{"formula": "NiAl", "sg": "Pm-3m", "case": "Nb migration by the vacancy mechanism, on Al's site, paired with a vacancy of Al", "xc": "PBEsol on r²SCAN geometries", "remark": "not checked against measurements; in the lowest pair an atom of Ni has filled the Al vacancy and left its own site empty", "solute–vacancy binding enthalpy at 0 K (positive when the pair is bound) [eV]": 0.34}
{"formula": "RhAl intermetallic", "sg": "Pm-3m, cubic", "case": "vacancy-mediated migration of Ti, on Al's site, paired with a vacancy of Al", "xc": "RPBE on r²SCAN geometries", "remark": "not checked against measurements", "solute–vacancy binding enthalpy at 0 K (positive when the pair is bound) [eV]": 0.07}